Compound, Space group, Functional, Computed band gap [eV]
Ni5Zn3Ga2, Cmmm, DFT-r2SCAN, 0.00
Zr₅Ge₃Te, "C2/c, monoclinic", DFT-r2SCAN, 0.00
La₃Si₂O, "C2/c, monoclinic", DFT-r2SCAN, 0.00
Ca2LaMoO5N, Cmc21, DFT-HSE06, 4.38